compound  space group  case  functional  result
Hf2Ta4Al3C3  C2/c, monoclinic  -  r2SCAN meta-GGA  volume 15 Å³ per atom
NbMnNi6  P4/mmm  -  r2SCAN meta-GGA  Nb local moment -0.06 μ_B; Mn local moment 3.76 μ_B
YSc(BO3)2  R-3  -  HSE06 hybrid DFT  calculated minimum vertical gap between the valence and conduction bands 6.61 eV; bandgap calculated with spin–orbit coupling (SOC) 6.61 eV
chalcopyrite CdSnSb2  -  -  HSE06 hybrid DFT  calculated minimum vertical gap between the valence and conduction bands 0.19 eV; bandgap calculated with spin–orbit coupling (SOC) 0.00 eV
Ca3Ni2Cu2P4  P-3m1, trigonal  -  r2SCAN meta-GGA  interband part of Im ε(ω) at a photon energy of 0.5 eV 29; interband part of Im ε(ω) at a photon energy of 0.75 eV 12; interband part of Im ε(ω) at a photon energy of 1 eV 8.0; interband part of Im ε(ω) at a photon energy of 1.25 eV 11; interband part of Im ε(ω) at a photon energy of 1.5 eV 12; interband part of Im ε(ω) at a photon energy of 2 eV 9.1
Cr2AlB2 MAB phase  -  -  r2SCAN with spin–orbit coupling  chromium orbital moment m_orb for the [−0.07 1 0] spin direction 0.003 μ_B; Cr orbital moment for magnetization along [1 0 0] 0.003 μ_B
RbLuP2S6  P-1, triclinic  -  r2SCAN meta-GGA  average Bader volume per Rb atom 26.6 Å³; average Bader volume per Lu atom 14.7 Å³; average Bader volume per P atom 11.0 Å³; average Bader volume per S atom 30.6 Å³
CsKSnSe2S  C2/m  -  r2SCAN+rVV10 shifted to the HSE06 gap  direct-transition absorption onset at α = 1 × 10⁴ cm⁻¹ 3.08 eV; calculated onset energy in excess of the band gap E_g 0.25 eV; direct-transition absorption onset at α = 10 × 10⁴ cm⁻¹ 3.58 eV; α_direct at λ = 589 nm 0.00 per μm; limiting efficiency of a 0.5-micrometre-thick solar cell based on the direct absorption spectrum 3.5 %
ordered VIrGe0.5Si0.5  Pm, monoclinic  -  r2SCAN meta-GGA  avg. Bader charge (V) 1.31 e; avg. Bader charge (Ir) -1.71 e; avg. Bader charge (Ge) 0.16 e; avg. Bader charge (Si) 0.65 e
ScTaMn4  R3m  -  r2SCAN meta-GGA  saturation magnetisation μ_0M_s 0.54 T; spin polarisation at the Fermi level 56 %
Ag2SnSe3  Cmc21, orthorhombic  119Sn Mössbauer spectroscopy  r2SCAN+rVV10  chemical isomer shift of tin relative to SnO2 or CaSnO3 1.76 mm/s; Sn quadrupole splitting 1.08 mm/s; main component V_zz of the EFG tensor at Sn -12.2 ×10²¹ V/m²; tin electric field gradient (EFG) asymmetry parameter 0.63
C14H12N2O8  P-1, triclinic  -  r2SCAN+rVV10  CBM effective mass 9.00 m_e
SrBiTaO6  P-31c  -  r2SCAN meta-GGA  electron density-of-states effective mass 1.0 m_e; effective density of states for electrons at room temperature 2.7e+19 per cm³; splitting between the lowest and second-lowest conduction bands 0.00 eV; hole effective mass m_h* 6.3 m_e; m*_DOS,h 10 m_e; N_V (300 K) 7.9e+20 per cm³
Zr6RhGa2  P-62m, hexagonal  -  r2SCAN meta-GGA  interband part of Im ε(ω) at a photon energy of 3 eV 14; interband part of Im ε(ω) at a photon energy of 5 eV 10
KNaCeF6  P-3, trigonal  -  r2SCAN shifted to the HSE06 gap  refractive index n (λ → ∞) 1.58; optical permittivity ε_opt 2.51; n(589 nm) 1.62; Δn(λ → ∞) 0.034; double refraction for 589 nm light 0.037; V_d 26
YMgZn  P63/mmc  -  r2SCAN meta-GGA  L* 76; colour parameter a* 1; CIELAB b* 0.00; chroma C* 1
NbPt6Ag  P4/mmm  -  r2SCAN meta-GGA  real part of the dielectric function at 633 nm 3.2; imaginary dielectric function ε_2(633 nm) 50
Ba4SbTe2I  P2/m, monoclinic  -  r2SCAN+rVV10  E above hull 23 meV per atom; cohesive energy of the solid 4.14 eV per atom; mass density 4.99 g cm⁻³; DFT+SOC formation energy -1.863 eV per atom
Rb2Ni2PoO6  C2/m, monoclinic  -  HSE06 hybrid DFT  calculated minimum vertical gap between the valence and conduction bands 2.56 eV; bandgap calculated with spin–orbit coupling (SOC) 2.59 eV
Tl2PdPt3S6  P-3m1, trigonal  -  r2SCAN meta-GGA  main component V_zz of the EFG tensor at Tl -20.0 ×10²¹ V/m²; thallium electric field gradient (EFG) asymmetry parameter 0.00; main component V_zz of the EFG tensor at S -5.40 ×10²¹ V/m²; sulfur electric field gradient (EFG) asymmetry parameter 0.21; absolute value of eQV_zz/h at the sulfur nucleus 9.06 MHz; highest pure quadrupole resonance frequency of sulfur 4.57 MHz
Li5V7O12  P1  -  r2SCAN+U  volume 9 Å³ per atom
Rb3NdBi2Se6  C2/m  -  r2SCAN+rVV10  E(VB) − E(VB−1) 0.11 eV
LaY3Pd4  Pm, monoclinic  -  r2SCAN meta-GGA  volume 23 Å³ per atom
Ru2TiAl  P4/mmm  -  r2SCAN meta-GGA  main component V_zz of the EFG tensor at Ru -5.03 ×10²¹ V/m²; ruthenium electric field gradient (EFG) asymmetry parameter 0.26; absolute value of eQV_zz/h at the ruthenium nucleus 56.0 MHz; highest pure quadrupole resonance frequency of ruthenium 16.6 MHz; main component V_zz of the EFG tensor at Ti -0.02 ×10²¹ V/m²; main component V_zz of the EFG tensor at Al 0.78 ×10²¹ V/m²
TaNb2Sb  P42/mmc, tetragonal  -  r2SCAN meta-GGA  unscreened intraband plasma energy 2.49 eV; minimum unscreened plasma energy over polarizations 2.43 eV; lowest plasmon energy 20.31 eV; solar energy absorption of an opaque layer 41 %; daylight transmittance of a 10 nm film 15 %; energy width ΔE of the hyperbolic window 0.00 eV
K2MgSiTe4  I-42m, tetragonal  -  r2SCAN+rVV10  in-plane (ab) electron effective mass 0.40 m_e; electron effective mass along [001] 0.42 m_e
La2FePt3Ge4  P-4m2, tetragonal  -  r2SCAN meta-GGA  bulk modulus 127 GPa
MgSnP2O7  P21/c  -  r2SCAN meta-GGA  elastic stiffness C11 126 GPa; elastic stiffness C12 33.9 GPa; elastic stiffness C13 31.3 GPa; elastic stiffness C22 101 GPa; elastic stiffness C23 20.4 GPa; elastic stiffness C33 76.3 GPa
NbVCu  P21/m, monoclinic  -  r2SCAN meta-GGA  elastic stiffness C11 260 GPa; elastic stiffness C12 123 GPa; elastic stiffness C13 128 GPa; elastic stiffness C22 216 GPa; elastic stiffness C23 127 GPa; elastic stiffness C33 245 GPa
Ta5W11  Pm, monoclinic  -  r2SCAN meta-GGA  tantalum 5d density of states at the Fermi energy per eV per tantalum atom 0.31; tungsten 5d density of states at the Fermi energy per eV per tungsten atom 0.27
RbMg4Bi2Sb  P4/mmm, tetragonal  -  r2SCAN+rVV10  E above hull 0.0 meV per atom; cohesive energy of the solid 2.52 eV per atom; mass density 4.76 g cm⁻³; DFT+SOC formation energy -0.505 eV per atom
Zr2CS  R3m  -  r2SCAN meta-GGA  maximum ρλ over the transport axes 171 ×10⁻¹⁶ Ω m²